{"formula": "Sr3La2Ge2S4", "sg": "R-3m", "xc": "r2SCAN+rVV10", "density [g/cm³]": 4.73, "energy above competing phases [meV/atom]": 18, "cohesive energy [eV/atom]": 5.16, "states at Fermi level [per eV per atom]": 0.21}